{"formula": "Au2GaSrZn", "sg": "I-4m2", "case": "Cd atom occupying a Ga lattice site (CdGa), 1/5 substitution", "xc": "OFR2", "electronic DOS in a window of about ±0.4 eV centered on the Fermi energy [states/eV per atom]": 0.450}
{"formula": "Al8CuRh2", "sg": "C2/m", "case": "(010) surface, film 13.6 angstroms in thickness", "xc": "HISS", "calculated energy band gap [eV]": 0.00}
{"formula": "AuFePd3", "sg": "C2/c", "case": "neutral Pd monovacancy (VPd) (next to 3 Au, 2 Fe and 7 Pd), 30-atom simulation cell, with respect to the elemental phases", "xc": "PET-OMat-S (machine-learned potential)", "formation energy [eV]": 1.32}
{"formula": "Ag2PdSnF8", "sg": "P-1", "xc": "DFT (PBEsol)", "softest optical mode frequency at q = 0 (negative if unstable) [cm-1]": 43.77}
{"formula": "AuCs5O2Te", "sg": "P4/mmm", "xc": "DFT (PBEsol)", "V/N [A^3/atom]": 37.7}
{"formula": "Ta5VSn2", "sg": "P-4m2", "case": "In substituting for Sn, 1 in 8", "xc": "r2SCAN meta-GGA", "electronic DOS in a window of about ±0.4 eV centered on the Fermi energy [states/eV per atom]": 1.045}
{"formula": "Ti8C2N", "sg": "C2/m", "xc": "MACE-MPA-0 (machine-learned potential)", "K_0 [GPa]": 156}
{"formula": "BiI6InRb2", "sg": "Fm-3m", "xc": "r2SCAN meta-GGA", "orientationally averaged effective hole mass (harmonic average) [m0]": 0.042}
{"formula": "InNiY2", "case": "film, in (110) orientation,, approximately 7 Å thick, indexed in the ordered unit cell, with Ga on the outermost In sites", "xc": "DFT (PBEsol)", "electronic DOS in a window of about ±0.2 eV centered on the Fermi energy [states/eV per atom]": 0.779}
{"formula": "CdSe", "sg": "Fm-3m", "case": "Ru substituting for Cd, 3.7% Ru", "xc": "HSE06 hybrid DFT", "total spin magnetic moment of the cell [μB]": 0.000, "largest on-site spin moment [μB]": 0.000}
{"formula": "C4HfW3", "sg": "C2/m", "case": "(010) surface, film 4.7 angstroms in thickness", "xc": "HSEsol+SOC", "remark": "doubtful: it includes the strain energy of another functional's geometry", "γ_surf [J m-2]": 3.35}
{"formula": "C2TiZr2", "sg": "C2/m", "xc": "TASK", "electronic DOS in a window of about ±0.4 eV centered on the Fermi energy [states/eV per atom]": 0.385}
{"formula": "Ac4Ag4O4S3Se", "sg": "I4mm", "xc": "HSE06 hybrid DFT", "calculated energy band gap [eV]": 2.16}
{"formula": "Ti2SiN", "sg": "P63/mmc", "case": "Sn substituting for Si, 1 in 8", "xc": "r2SCAN meta-GGA", "substitution energy [eV]": 0.98}
{"formula": "Cs2F6KNi", "sg": "Fm-3m", "xc": "DFT (PBEsol)", "electronic DOS in a window of about ±0.4 eV centered on the Fermi energy [states/eV per atom]": 0.288, "spin polarisation in the vicinity of the Fermi level [%]": 93.44, "largest on-site spin moment [μB]": 0.790}
{"formula": "Co3Ni2", "sg": "R-3m", "xc": "SevenNet-0 (machine-learned potential)", "formation energy from the elements [eV atom⁻¹]": 0.03}
{"formula": "Ir4RuY5", "sg": "P4/mmm", "case": "(110) surface, film 4.8 angstroms in thickness", "xc": "HSE12s", "remark": "doubtful: it includes the strain energy of another functional's geometry", "γ_surf [J m-2]": 1.43}
{"formula": "AgAl3", "sg": "P4/nmm", "case": "(100) surface, film 10.1 angstroms in thickness", "xc": "TM", "electronic DOS in a window of about ±0.2 eV centered on the Fermi energy [states/eV per atom]": 0.415}
{"formula": "FeNb4P", "sg": "P4/mcc", "case": "neutral antisite P on the Fe sublattice (PFe), 24 atoms per supercell", "xc": "v2-sregTM", "electronic DOS in a window of about ±0.4 eV centered on the Fermi energy [states/eV per atom]": 0.861}
{"formula": "AgLaMgPd", "sg": "R3m", "xc": "HSE06 hybrid DFT", "electronic DOS in a window of about ±0.2 eV centered on the Fermi energy [states/eV per atom]": 0.415, "average Fermi velocity [10⁵ m/s]": 6.409}
{"formula": "Zr3Co4Ge2Si2", "sg": "Immm", "case": "neutral Si vacancy, 33-atom cell", "xc": "MS-B86bl", "electronic DOS in a window of about ±0.4 eV centered on the Fermi energy [states/eV per atom]": 0.687}
{"formula": "ZrSbSe", "sg": "C2/m", "case": "Pb substituting for Sb, 1 in 10", "xc": "r2SCAN+SOC", "electronic DOS in a window of about ±0.4 eV centered on the Fermi energy [states/eV per atom]": 0.209}
{"formula": "C2Hf4SeSn", "sg": "P-6m2", "case": "(11-20) surface, film 6.7 angstroms in thickness", "xc": "r2SCAN meta-GGA", "γ_surf [J m-2]": 2.16}
{"formula": "ScTe4", "sg": "P4/mcc", "case": "(100) surface, 12.6 Å film", "xc": "DFT (PBEsol)", "γ_surf [J m-2]": 0.26}